Q: What does PBEsol give for the fluorite-type platinum dialuminide (311) surface (10.7-Å-thick slab)?
A: The work function Φ is 4.43 eV.